At the r2SCAN on HSE06 geometries level, a fluorine–tin defect pair (F_O–Sn_Hf) in monoclinic HfO2 (0 charge state, spin-1/2, at the O site with 3 Hf neighbors at an average distance of 2.08 Å, near-C1 symmetry) (remark: this charge is never the stable one) shows a combined contribution of all fluorine atoms to the net spin magnetisation of 0.06 electrons, a combined contribution of all hafnium atoms to the net spin magnetisation of 0.07 electrons, a combined contribution of all oxygen atoms to the net spin magnetisation of 0.47 electrons and a combined contribution of all tin atoms to the net spin magnetisation of 0.41 electrons.
According to r2SCAN on HSE06 geometries, a fluorine–fluorine defect pair (F_O–F_O) in HfZrO4 in Pc (polar orthorhombic phase, Hf and Zr in alternating (001) planes, charge state +1, S = 1/2, at the O site with 1 Hf and 2 Zr neighbours (mean 2.11 Å) and the O site with 2 Hf and 1 Zr neighbours (mean 2.11 Å), approximate C1 symmetry) (remark: this charge is never the stable one) has a combined contribution of all fluorine atoms to the net spin magnetisation of 0.03 electrons, a combined contribution of all hafnium atoms to the net spin magnetisation of 0.11 electrons, a combined contribution of all oxygen atoms to the net spin magnetisation of 0.26 electrons and a combined contribution of all zirconium atoms to the net spin magnetisation of 0.59 electrons.
At the DFT-HSE06 level, a fluorine–hydrogen defect pair (F_O–H_i) in MgO (+1 charge state, S = 1/2, near-C3v symmetry) (remark: this charge is never the stable one) shows a combined contribution of all fluorine atoms to the net spin magnetisation of 0.05 electrons, a combined contribution of all hydrogen atoms to the net spin magnetisation of 0.51 electrons, a combined contribution of all magnesium atoms to the net spin magnetisation of 0.03 electrons and a combined contribution of all oxygen atoms to the net spin magnetisation of 0.41 electrons.
At the r2SCAN on HSE06 geometries level, a fluorine–lithium defect pair (F_O–Li_Ga) in β-Ga2O3 (charge +1, spin 1, on the Ga site with 4 O at a mean 1.84 Å and the O site with 3 Ga at a mean 1.91 Å, about Cs symmetry) shows a combined contribution of all fluorine atoms to the net spin magnetisation of 0.00 electrons, a combined contribution of all gallium atoms to the net spin magnetisation of -0.04 electrons, a combined contribution of all lithium atoms to the net spin magnetisation of -0.01 electrons and a combined contribution of all oxygen atoms to the net spin magnetisation of 2.05 electrons.
According to DD-PBE0 on HSE06 geometries, a lithium–fluorine defect pair (Li_Ga–F_i) in GaN (-2 charge state, S = 1/2, symmetry close to Cs) has a combined contribution of all fluorine atoms to the net spin magnetisation of 0.09 electrons, a combined contribution of all gallium atoms to the net spin magnetisation of -0.01 electrons, a combined contribution of all lithium atoms to the net spin magnetisation of 0.00 electrons and a combined contribution of all nitrogen atoms to the net spin magnetisation of 0.92 electrons.
According to DD-PBE0 on HSE06 geometries, F on O's site next to interstitial H in α-quartz GeO2 in P3121 (charge +1, spin 1/2, about C1 symmetry) (remark: this charge is never the stable one) has a combined contribution of all fluorine atoms to the net spin magnetisation of 0.00 electrons, a combined contribution of all germanium atoms to the net spin magnetisation of 0.51 electrons, a combined contribution of all hydrogen atoms to the net spin magnetisation of 0.01 electrons and a combined contribution of all oxygen atoms to the net spin magnetisation of 0.48 electrons.